Formula  Symmetry  System  Theory  Remark  Result
Pt1 S1 Se2 Si1 Te1  Cm  freestanding sheet, 2 layers thick  PBE+D3(BJ)  -  calculated VBM–CBM gap 0.40 eV
gallium aluminum arsenide (Ga4AlAs5)  R3m  neutral Ga vacancy (site 1 of 4), 40-atom cell, chemical potentials of the pure elements  PET-OMat-S+D3(BJ) (machine-learned potential)  -  ΔEf 3.02 eV
Li2CdPb  Fm-3m  -  PBEsol  doubtful  electronic DOS in a window of about ±0.4 eV centered on the Fermi energy 0.270 states/eV per atom
Cd3 S2 Se3 Te1 Zn3  P31m  (10-10)-oriented surface, 12.6 Å thin film  LDA  -  electron affinity χ 4.28 eV